1. tetragonal NaCuBi$_2$O$_2$S$_2$ in P$\bar{4}$m2: HSE06+D3(BJ) threshold energy for strong absorption (10 per micrometer) 3.074 eV, reflectance at 589 nm 26.72 %, real refractive index (589 nm) 3.131, optical extinction coefficient at a wavelength of 589 nm 0.157, real refractive index (193 nm) 2.224, optical extinction coefficient at a wavelength of 193 nm 2.139
2. tetragonal SrCuSeF in P4/nmm, +1.5% biaxial strain in the (001) plane, other dimensions held: MS2 threshold energy for strong absorption (10 per micrometer) 2.743 eV, reflectance at 589 nm 21.80 %, real refractive index (589 nm) 2.737, optical extinction coefficient at a wavelength of 589 nm 0.188, real refractive index (193 nm) 2.252, optical extinction coefficient at a wavelength of 193 nm 2.009
3. cubic RhBiSe in P2$_1$3, at 6 GPa: r2SCAN threshold energy for strong absorption (10 per micrometer) 1.117 eV, reflectance at 589 nm 53.83 %, real refractive index (589 nm) 4.233, optical extinction coefficient at a wavelength of 589 nm 3.048, real refractive index (193 nm) 1.258, optical extinction coefficient at a wavelength of 193 nm 1.784
4. AsAlNSb in P3m1: BEEF-vdW threshold energy for strong absorption (10 per micrometer) 0.991 eV, reflectance at 589 nm 43.88 %, optical extinction coefficient at a wavelength of 589 nm 2.237, real refractive index (193 nm) 1.167, optical extinction coefficient at a wavelength of 193 nm 2.200
5. orthorhombic Ba$_3$CdO$_4$ in Amm2, on the lattice of Ba3PbO4: HSE06 threshold energy for strong absorption (10 per micrometer) 3.489 eV, reflectance at 589 nm 12.37 %, real refractive index (589 nm) 2.084, optical extinction coefficient at a wavelength of 589 nm 0.027, real refractive index (193 nm) 2.124, optical extinction coefficient at a wavelength of 193 nm 0.315
6. tetragonal Ba$_3$Lu$_2$Se$_6$ in I4/mmm: PBEsol threshold energy for strong absorption (10 per micrometer) 2.649 eV, reflectance at 589 nm 25.61 %, real refractive index (589 nm) 3.038, optical extinction coefficient at a wavelength of 589 nm 0.175, real refractive index (193 nm) 1.823, optical extinction coefficient at a wavelength of 193 nm 1.882
7. trigonal MgCd$_3$SeTe$_3$ in P3m1, -1.2% biaxial strain in the (0001) plane: PBEsol threshold energy for strong absorption (10 per micrometer) 2.443 eV, reflectance at 589 nm 26.88 %, real refractive index (589 nm) 3.106, optical extinction coefficient at a wavelength of 589 nm 0.362, real refractive index (193 nm) 1.456, optical extinction coefficient at a wavelength of 193 nm 2.204
8. rhombohedral LuSiO in R$\bar{3}$m: PBE0-1/3 threshold energy for strong absorption (10 per micrometer) 3.332 eV, reflectance at 589 nm 24.94 %, real refractive index (589 nm) 2.995, optical extinction coefficient at a wavelength of 589 nm 0.000, real refractive index (193 nm) 2.534, optical extinction coefficient at a wavelength of 193 nm 2.526
9. chalcopyrite MgGeP$_2$: LAK threshold energy for strong absorption (10 per micrometer) 2.761 eV, reflectance at 589 nm 27.04 %, real refractive index (589 nm) 3.167, optical extinction coefficient at a wavelength of 589 nm 0.000, real refractive index (193 nm) 1.839, optical extinction coefficient at a wavelength of 193 nm 2.440
10. spinel Ni$_2$GeO$_4$, at 2.5 GPa: PBEsol threshold energy for strong absorption (10 per micrometer) 1.181 eV, reflectance at 589 nm 18.67 %, real refractive index (589 nm) 2.267, optical extinction coefficient at a wavelength of 589 nm 0.690, real refractive index (193 nm) 1.464, optical extinction coefficient at a wavelength of 193 nm 1.040
11. rhombohedral Ag$_2$HfSeO$_6$ in R3, on the lattice of Ag2HfTeO6: PBEsol threshold energy for strong absorption (10 per micrometer) 1.434 eV, reflectance at 589 nm 17.90 %, real refractive index (589 nm) 2.198, optical extinction coefficient at a wavelength of 589 nm 0.694, real refractive index (193 nm) 2.296, optical extinction coefficient at a wavelength of 193 nm 0.891
12. rhombohedral CaPbC$_2$O$_6$ in R$\bar{3}$: PBEsol threshold energy for strong absorption (10 per micrometer) 4.223 eV, reflectance at 589 nm 10.76 %, real refractive index (589 nm) 1.977, optical extinction coefficient at a wavelength of 589 nm 0.000, real refractive index (193 nm) 2.249, optical extinction coefficient at a wavelength of 193 nm 0.892
13. Ag2HgSiS4 in Pmn21, -4.5% biaxial strain in the (001) plane: PBEsol threshold energy for strong absorption (10 per micrometer) 2.052 eV, reflectance at 589 nm 29.46 %, real refractive index (589 nm) 3.285, optical extinction coefficient at a wavelength of 589 nm 0.517, real refractive index (193 nm) 2.014, optical extinction coefficient at a wavelength of 193 nm 1.692
14. orthorhombic GeO$_2$ in Pbca: r2SCAN threshold energy for strong absorption (10 per micrometer) 5.082 eV, reflectance at 589 nm 10.95 %, real refractive index (589 nm) 1.989, optical extinction coefficient at a wavelength of 589 nm 0.000, real refractive index (193 nm) 2.228, optical extinction coefficient at a wavelength of 193 nm 0.394 [observed: GeO2 (amorphous): refractive index 1.607 (at 589 nm)]
15. monoclinic HgCN$_2$ in P2$_1$/c: LAK threshold energy for strong absorption (10 per micrometer) 3.356 eV, reflectance at 589 nm 15.78 %, real refractive index (589 nm) 2.318, optical extinction coefficient at a wavelength of 589 nm 0.000, real refractive index (193 nm) 2.234, optical extinction coefficient at a wavelength of 193 nm 1.125
16. tetragonal SrCaZn$_2$Cl$_8$ in I$\bar{4}$: HSE06 threshold energy for strong absorption (10 per micrometer) 6.475 eV, reflectance at 589 nm 7.915 %, real refractive index (589 nm) 1.783, optical extinction coefficient at a wavelength of 589 nm 0.000, real refractive index (193 nm) 2.290, optical extinction coefficient at a wavelength of 193 nm 0.114